## CaRhSn2 in Cmcm, (001) surface, 11.2 Å film
GGA-PBEsol results
E_vac − EF: 4.1 eV

## Pt3SnSeS7 in Cm, #8, neutral Vac_S center (site 4 of 7), 24-atom cell, from the pure elements
rVV10 results
remark: doubtful: it relaxed to a cell whose proportions differ from the given one's by over 8%
E_form: 2.1 eV

## BaZn3Ga in I4mm, #107, (100) slab, 4.5 Å film
DFT-LDA results
D(E) averaged from about 0.2 eV below to about 0.2 eV above EF: 0.669 states/eV per atom

## WAlO4 in Cmmm, #65, (010) slab, 10.0 Å film
r²SCAN results
avg. NN distance rNN: 1.884 Å
separation of the film's two opposite outermost atomic planes: 9.534 Å
smallest interatomic separation: 1.771 Å

## ScAlO3 perovskite in Pnma, #62, Li_Al center, 1 in 8
r²SCAN results
net spin magnetisation per cell: 1.921 μ_B
largest single-site spin moment (m_max): 0.257 μ_B

## CdHg5STe5 in Cm, Zn substituting for Hg (site 5 of 5), 1 in 15
HSEsol results
calculated HOMO-LUMO gap: 0.143 eV

## Rb2NiAs2 in Cmcm, #63, neutral Vac_Rb center (16-fold site), 30-atom cell
r²SCAN+rVV10 results
calculated widest gap in the density of states around EF: 0.507 eV
calculated HOMO-LUMO gap: 0.159 eV

## Au3O4 in P2_1/c, #14, (001) slab, 8.1 Å film
GGA-PBEsol results
surface formation energy: 1.2 J/m2

## Sr2Ni2GeSi in P4mm
optPBE-vdW results
mean atomic volume: 24 Å³ per atom

## triclinic CuWO4 in P-1, Ta substituting for W, 1 in 4
r²SCAN results
remark: not the ground state; doubtful: two programs disagree under PBEsol
net spin magnetisation per cell: 3.048 μ_B

## macedonite (PbTiO3), Ru_Ti center, 1 in 8
r²SCAN results
net spin magnetisation per cell: 2 μ_B

## Sc2TaNbGe2 in P-4m2, (001) surface, 14.7 Å film
v2-sregTM results
E_vac − EF: 2.7 eV